First-principles data

ScIn₃O₆ [R-3] was studied in PBE, where its formation energy per atom equals -2.04 eV per atom. Within LDA, WNbTe₄ [P-6m2] (remark: doubtful: it includes the strain energy of another functional's geometry) is found to have a formation energy per atom of -0.22 eV per atom. Ta₂NbP₃ [P-3m1] was studied in rSCAN, where its formation energy per atom equals -0.56 eV per atom. Within MACE-MPA-0 (machine-learned potential), WNbS₂Se₂ [P-6m2] (remark: doubtful: it includes the strain energy of another functional's geometry) is found to have a formation energy per atom of -0.76 eV per atom. 2H-SiGe was studied in PBE, where its formation energy per atom equals 0.04 eV per atom. Within SevenNet-0 (machine-learned potential), CaZnO₂ [R3m] (R3m order with 38% unlike pairs) is found to have a formation energy per atom of -2.12 eV per atom. Ti₂Si₃C₅ [R3m] was studied in rev-vdW-DF2, where its formation energy per atom equals 0.29 eV per atom. TmTa4Mn8 [I4/mmm] was studied in PBE, where its formation energy per atom equals -0.07 eV per atom.